LAK gives monoclinic BaZn₂ in C2/c, monoclinic (crystal structure from r²SCAN, lattice constants ordered c < b < a) (remark: in the main functional it relaxed into a higher symmetry) a ρ·λ (constant-MFP model, with ρ taken as 3/Tr σ) of 21.7 ×10⁻¹⁶ Ω m².

LAK predicts that orthorhombic Y₃Ge₅ in Fdd2, orthorhombic (r²SCAN geometry, a < c < b setting) has an a-axis ρ₀λ figure of merit in the constant-mean-free-path approximation of 34.0 ×10⁻¹⁶ Ω m², a (ρ₀λ)_b, constant mean free path of 19.2 ×10⁻¹⁶ Ω m², a (ρ₀λ)_c, constant mean free path of 56.5 ×10⁻¹⁶ Ω m² and a ρ·λ (constant-MFP model, with ρ taken as 3/Tr σ) of 30.3 ×10⁻¹⁶ Ω m².

PBEsol predicts that hexagonal La₂Al₂I in P6₃/mmc, hexagonal (r2SCAN-relaxed structure) (remark: without dispersion, so weakly bound layers or chains may lie too far apart) has an a-axis ρ₀λ figure of merit in the constant-mean-free-path approximation of 22.1 ×10⁻¹⁶ Ω m², a (ρ₀λ)_c, constant mean free path of 155 ×10⁻¹⁶ Ω m² and a ρ·λ (constant-MFP model, with ρ taken as 3/Tr σ) of 30.9 ×10⁻¹⁶ Ω m².

PBEsol predicts that tetragonal YAu₂Si₂ in I4/mmm, tetragonal (remark: not checked against measurements) has an a-axis ρ₀λ figure of merit in the constant-mean-free-path approximation of 17.6 ×10⁻¹⁶ Ω m², a (ρ₀λ)_c, constant mean free path of 14.8 ×10⁻¹⁶ Ω m² and a direction-averaged ρ₀λ product (constant mean free path approximation) of 16.5 ×10⁻¹⁶ Ω m².

RPBE gives cubic MgCuSn in F4̄3m, cubic (remark: not checked against measurements) a ρλ at constant λ of 11.2 ×10⁻¹⁶ Ω m².

r2SCAN gives hexagonal ScRh₆P₄ in P6̄, hexagonal (r2SCAN-relaxed structure) an a-axis ρ₀λ figure of merit in the constant-mean-free-path approximation of 62.5 ×10⁻¹⁶ Ω m², a (ρ₀λ)_c, constant mean free path of 16.4 ×10⁻¹⁶ Ω m² and a ρ·λ (constant-MFP model, with ρ taken as 3/Tr σ) of 32.3 ×10⁻¹⁶ Ω m².

r2SCAN gives rock-salt scandium monosulphide (r2SCAN-relaxed structure) a ρλ at constant λ of 8.63 ×10⁻¹⁶ Ω m².

PBEsol predicts that Heusler Ru₂NbAl (r2SCAN-relaxed structure) (remark: it has a gap, or nearly one, in some functional, so may be no metal) has a ρλ at constant λ of 92.5 ×10⁻¹⁶ Ω m².

HSE06 predicts that Ca2Cu in Pnma (r2SCAN structure, axes b < a < c) (remark: without dispersion, so weakly bound layers or chains may lie too far apart) has an a-axis ρ₀λ figure of merit in the constant-mean-free-path approximation of 19.8 ×10⁻¹⁶ Ω m², a (ρ₀λ)_b, constant mean free path of 16.2 ×10⁻¹⁶ Ω m², a (ρ₀λ)_c, constant mean free path of 19.3 ×10⁻¹⁶ Ω m² and a ρ·λ (constant-MFP model, with ρ taken as 3/Tr σ) of 18.3 ×10⁻¹⁶ Ω m².

PBEsol gives rutile tantalum(IV) oxide in P4₂/mnm, tetragonal (r2SCAN-relaxed structure) (remark: the lattice has imaginary phonons at 295 K in one or more functionals) an a-axis ρ₀λ figure of merit in the constant-mean-free-path approximation of 20.0 ×10⁻¹⁶ Ω m², a (ρ₀λ)_c, constant mean free path of 6.15 ×10⁻¹⁶ Ω m² and a ρ·λ (constant-MFP model, with ρ taken as 3/Tr σ) of 11.4 ×10⁻¹⁶ Ω m².

r2SCAN + spin-orbit coupling predicts that Ti2InC in P63/mmc (r2SCAN structure) has an a-axis ρ₀λ figure of merit in the constant-mean-free-path approximation of 14.5 ×10⁻¹⁶ Ω m², a (ρ₀λ)_c, constant mean free path of 78.5 ×10⁻¹⁶ Ω m² and a ρ·λ (constant-MFP model, with ρ taken as 3/Tr σ) of 19.9 ×10⁻¹⁶ Ω m².

LAK gives LuOs2Si2 in I4/mmm (r2SCAN structure) an a-axis ρ₀λ figure of merit in the constant-mean-free-path approximation of 13.2 ×10⁻¹⁶ Ω m², a (ρ₀λ)_c, constant mean free path of 9.74 ×10⁻¹⁶ Ω m² and a ρ·λ (constant-MFP model, with ρ taken as 3/Tr σ) of 11.8 ×10⁻¹⁶ Ω m².

r2SCAN + spin-orbit coupling gives monoclinic Zr₇As₄ in C2/m, monoclinic (structure optimized with r2SCAN, axes chosen so that a > c > b) a ρ·λ (constant-MFP model, with ρ taken as 3/Tr σ) of 28.9 ×10⁻¹⁶ Ω m².

r2SCAN predicts that CuS2 in Pa-3 (r2SCAN structure) has a ρλ at constant λ of 12.9 ×10⁻¹⁶ Ω m².

HSE06 gives cubic PtHg₄ in Im3̄m, cubic (r2SCAN-relaxed structure) a ρλ at constant λ of 36.4 ×10⁻¹⁶ Ω m².

LAK gives monoclinic Bi₄I in C2/m, monoclinic (structure optimized with r2SCAN, axes chosen so that a > c > b) (remark: without dispersion, so weakly bound layers or chains may lie too far apart) a ρ·λ (constant-MFP model, with ρ taken as 3/Tr σ) of 65.7 ×10⁻¹⁶ Ω m².

LAK predicts that orthorhombic TaRh₂ in Pnma, orthorhombic (relaxed using the r2SCAN functional, b the shortest axis and c the longest) has an a-axis ρ₀λ figure of merit in the constant-mean-free-path approximation of 34.8 ×10⁻¹⁶ Ω m², a (ρ₀λ)_b, constant mean free path of 26.0 ×10⁻¹⁶ Ω m², a (ρ₀λ)_c, constant mean free path of 18.0 ×10⁻¹⁶ Ω m² and a ρ·λ (constant-MFP model, with ρ taken as 3/Tr σ) of 24.5 ×10⁻¹⁶ Ω m².

r2SCAN + spin-orbit coupling predicts that body-centered cubic strontium (r2SCAN-relaxed structure) has a ρλ at constant λ of 26.6 ×10⁻¹⁶ Ω m².

PBEsol gives Sc5Pt9Si7 in P-6 (r2SCAN structure) an a-axis ρ₀λ figure of merit in the constant-mean-free-path approximation of 100 ×10⁻¹⁶ Ω m², a (ρ₀λ)_c, constant mean free path of 45.3 ×10⁻¹⁶ Ω m² and a ρ·λ (constant-MFP model, with ρ taken as 3/Tr σ) of 71.4 ×10⁻¹⁶ Ω m².

r2SCAN predicts that RhB in P63/mmc (remark: not checked against measurements) has an a-axis ρ₀λ figure of merit in the constant-mean-free-path approximation of 22.7 ×10⁻¹⁶ Ω m², a (ρ₀λ)_c, constant mean free path of 13.1 ×10⁻¹⁶ Ω m² and a direction-averaged ρ₀λ product (constant mean free path approximation) of 18.3 ×10⁻¹⁶ Ω m².

PBEsol gives orthorhombic La₂Al₃Ge₄ in Cmce, orthorhombic (r²SCAN geometry, a < c < b setting) an a-axis ρ₀λ figure of merit in the constant-mean-free-path approximation of 17.8 ×10⁻¹⁶ Ω m², a (ρ₀λ)_b, constant mean free path of 52.6 ×10⁻¹⁶ Ω m², a (ρ₀λ)_c, constant mean free path of 30.1 ×10⁻¹⁶ Ω m² and a ρ·λ (constant-MFP model, with ρ taken as 3/Tr σ) of 27.6 ×10⁻¹⁶ Ω m².

r2SCAN + spin-orbit coupling gives tetragonal ZrCo₂Si₂ in I4/mmm, tetragonal (remark: not checked against measurements) an a-axis ρ₀λ figure of merit in the constant-mean-free-path approximation of 16.9 ×10⁻¹⁶ Ω m², a (ρ₀λ)_c, constant mean free path of 8.73 ×10⁻¹⁶ Ω m² and a direction-averaged ρ₀λ product (constant mean free path approximation) of 12.9 ×10⁻¹⁶ Ω m².

r2SCAN + spin-orbit coupling gives A15 Mo₃Ge in Pm3̄n, cubic (r2SCAN-relaxed structure) a ρλ at constant λ of 9.56 ×10⁻¹⁶ Ω m².

r2SCAN + spin-orbit coupling predicts that tetragonal Pd₅CdP in P4/mmm, tetragonal (r2SCAN-relaxed structure) has an a-axis ρ₀λ figure of merit in the constant-mean-free-path approximation of 17.8 ×10⁻¹⁶ Ω m², a (ρ₀λ)_c, constant mean free path of 13.1 ×10⁻¹⁶ Ω m² and a ρ·λ (constant-MFP model, with ρ taken as 3/Tr σ) of 15.9 ×10⁻¹⁶ Ω m².

r2SCAN + spin-orbit coupling predicts that fcc caesium (r2SCAN-relaxed structure) has a ρλ at constant λ of 31.6 ×10⁻¹⁶ Ω m².

TASK predicts that cubic PdIn in Pm3̄m, cubic (remark: not checked against measurements) has a ρλ at constant λ of 9.02 ×10⁻¹⁶ Ω m².

r2SCAN predicts that L12 TiPt₃ (r2SCAN-relaxed structure) has a ρλ at constant λ of 36.2 ×10⁻¹⁶ Ω m².

PBEsol predicts that cubic LuTl₃ in Pm3̄m, cubic (r2SCAN-relaxed structure) has a ρλ at constant λ of 10.6 ×10⁻¹⁶ Ω m².

r2SCAN gives C15 ZrMo₂ in Fd3̄m, cubic (remark: not checked against measurements) a ρλ at constant λ of 12.0 ×10⁻¹⁶ Ω m².

HSE06 gives 6R-CaSi2 in R-3m (r2SCAN structure) an a-axis ρ₀λ figure of merit in the constant-mean-free-path approximation of 41.0 ×10⁻¹⁶ Ω m², a (ρ₀λ)_c, constant mean free path of 82.4 ×10⁻¹⁶ Ω m² and a ρ·λ (constant-MFP model, with ρ taken as 3/Tr σ) of 49.2 ×10⁻¹⁶ Ω m².

r2SCAN + spin-orbit coupling predicts that CaMo6S8 in R-3 (r2SCAN structure) has an a-axis ρ₀λ figure of merit in the constant-mean-free-path approximation of 41.3 ×10⁻¹⁶ Ω m², a (ρ₀λ)_c, constant mean free path of 30.3 ×10⁻¹⁶ Ω m² and a ρ·λ (constant-MFP model, with ρ taken as 3/Tr σ) of 36.9 ×10⁻¹⁶ Ω m².

LAK predicts that YNiGe2 in Cmcm (r2SCAN structure, axes a < c < b) has an a-axis ρ₀λ figure of merit in the constant-mean-free-path approximation of 13.3 ×10⁻¹⁶ Ω m², a (ρ₀λ)_b, constant mean free path of 21.8 ×10⁻¹⁶ Ω m², a (ρ₀λ)_c, constant mean free path of 12.8 ×10⁻¹⁶ Ω m² and a ρ·λ (constant-MFP model, with ρ taken as 3/Tr σ) of 15.1 ×10⁻¹⁶ Ω m².